DFT results

compound; case; theory; remark; molecular adsorption energy, E(surface + molecule) − E(surface) − E(molecule) [eV]
Cu2O(100) slab with 5.6 bridge-bonded OH per nm² (native Cu oxide model); tricarbonyl(trimethylenemethane)ruthenium adsorbed, supercell area of 1.43 nm²; r²SCAN+rVV10; not checked against measurements; -0.72